Calculated properties

formula	space group	functional	remark	ΔE_f [eV atom⁻¹]
Na₃LiSn₂O₆ (sodium lithium tin oxide)	P1, triclinic	LDA	-	-1.93
Hf-V-Ni compound Hf₂V₃Ni	R-3m, rhombohedral	r²SCAN+rVV10	-	-0.17
Ba₂AuN (barium gold nitride)	R-3m, rhombohedral	SCAN	doubtful: it includes the strain energy of another functional's geometry	-0.74
La₂Ag₂O₅ (lanthanum silver oxide)	C2/m, monoclinic	r²SCAN	-	-2.11